formula & space group & functional & result \\
\hline
InBiTeO6 & P321 & DFT (r2SCAN) & volume 14 Å³/atom \\
ZrHf2N4 (001) surface & Pnma & DFT (r2SCAN) & ionization potential 5.3 eV \\